DFT results

Within r²SCAN+rVV10, the reaction O-Al(NMe2)2* + H2O → O-Al(NMe2)(OH)* + HNMe2 (co-reactant's ligand exchange; following O-H* + Al(NMe2)3 → O-Al(NMe2)2* + HNMe2; the grafted Al is bonded to one O and one OH of the surface) on hydroxylated α-Al₂O₃(0001) (15.3 bridging OH nm⁻²) (1.37 nm² supercell) (remark: not checked against measurements) is found to have a pre-reaction adsorption energy (negative = energetically favorable) of -0.69 eV, an energy of the separated products relative to the separated reactants of -0.64 eV, a ΔE from infinitely separated reactants to infinitely separated products for the best of the sites tested of -0.72 eV, a net energy change for adsorption plus surface reaction, starting from separated reactants and excluding product desorption of -1.48 eV and an E_des of the gas-phase product of 0.85 eV.